TiTaPb in P4/nmm / DFT-r2SCAN / ΔHf: 0.04 eV/atom
Mg₄As₂Te in Fd3̄m / r²SCAN+rVV10 / ΔHf: -0.83 eV/atom
Tl2CdO2 in R-3m / DFT-r2SCAN / ΔHf: -0.88 eV/atom
TiTaNbMo₂Tc₂ in Pnma / DFT-r2SCAN / ΔHf: -0.40 eV/atom